Al₃CuTiSc (P3m1, #156), superlattice with 1/1 periodicity by DFT-r2SCAN → density ρ 3.991 g/cc, mean nearest-neighbour distance 2.616 Å, lattice parameter along the a axis 4.307 Å, lattice parameter c 6.145 Å, average distance d_avg from Sc to the 14 nearest atoms 3.004 Å, average distance d_avg from Ti to the 14 nearest atoms 2.892 Å